First-principles data

| Formula | Case | Theory | Remark | Result |
|---|---|---|---|---|
| In-Ga-Zn oxide (amorphous, 2:3:1 metal atomic ratio) | hydroxyl's O at interstitial H (charge +1) | r2SCAN meta-GGA | such values missed their lab check; a learned potential made the glass; some sites aren't minima in HSE06; some sites include a lasting rearrangement of the glass | average absolute quadrupolar coupling constant C_Q of O-17, 6 sites bonded to 3 In 5.14 MHz; ¹⁷O NMR quadrupolar coupling magnitude abs(C_Q), averaged over the 9 sites with 1 O–In and 1 O–Ga bonds each 6.37 MHz; ¹⁷O NMR quadrupolar coupling magnitude abs(C_Q), averaged over the 3 sites with 1 O–In and 2 O–Ga bonds each 4.72 MHz; mean abs(C_Q) of ¹⁷O over 4 sites coordinated by 1 In, 1 Ga and 1 Zn 5.31 MHz |
| In-Ga-Zn oxide (amorphous, 5:1:3 metal atomic ratio) | O atom (of those within 4 Å) whose 1s level changes most at an O vacancy holding one H (charge +1) | HSE06 on r²SCAN geometries | such values missed their lab check; a learned potential made the glass; some sites aren't minima in HSE06; some sites include a lasting rearrangement of the glass | ¹⁷O C_Q magnitude (mean of 18 sites) 3.47 MHz; lower end of the range of ¹⁷O C_Q magnitudes across 18 sites 1.29 MHz; greatest magnitude of C_Q = e²qQ/h for ¹⁷O among 18 sites 5.85 MHz; variability (1 SD) in the magnitude of the ¹⁷O QCC (C_Q) across 18 sites 1.39 MHz; ¹⁷O NMR quadrupolar coupling magnitude abs(C_Q), averaged over the 4 sites with 3 O–In and 1 O–Zn bonds each 2.23 MHz |